First-principles data

According to RPBE, a single Mo adatom on Ru(0001) with 0.25 ML Pb substituted into the top layer (remark: the same calculation in r2SCAN+rVV10 missed its lab check on metal adatoms; the adatom is metastable, as it's lower once it enters or rearranges the surface; the added element's arrangement is assumed) has a ΔE_ads from the free atom (negative = exothermic) of -4.463 eV.

According to r²SCAN+rVV10, calcium-doped ZrO2 in the polar Pca2_1 phase, Ca on 3.12% of cation sites with compensating V_O on 1.56% of O sites (stress-free, one quasi-random Zr31CaO63 cell, uniform polarization reversal with the polar and spacer layers swapping roles) (remark: this method missed its lab check; real films switch at far lower fields) has an intrinsic coercive field from the maximum slope of the switching path, forward of 8.1 MV/cm and a backward intrinsic coercive field (maximum-slope estimate from the switching path) of 7.2 MV/cm.